Simulation summary

When the (10-11) surface of BaSn2 (P-3m1) is calculated with r2SCAN+rVV10, the surface energy per unit area is 0.7 J m-2.
We ran r2SCAN+rVV10 on Mg4AgIn7 (C2/m, monoclinic) and found that its elongation of the Wulff polyhedron is 1.02, its degree of flatness of the equilibrium particle shape is 1.05, its mean specific surface energy of the Wulff polyhedron is 0.62 J m-2, its energy of formation of a 5 nm nanocrystal is 0.040 eV atom⁻¹ and its sphericity of the Wulff shape is 0.92.
When the CsSbTeO6 (121) surface (Imma, orthorhombic) is calculated with DFT (r2SCAN) (remark: may be polar), the surface energy per unit area is 1.3 J m-2.
We ran r2SCAN+rVV10 on the Ni2Sn (11-20) surface (P6_3/mmc, hexagonal) (no spin) and found that its vacuum work function is 4.7 eV.